First-principles data

Calculations on AlGa2B3N3As3 in P-62m, hexagonal with r²SCAN+rVV10 (remark: doubtful: the cell and its end members may not have kept one structure) yield a ΔE_mix vs. P-6m2 GaBNAs and P-6m2 AlBNAs of -1.926 meV per atom.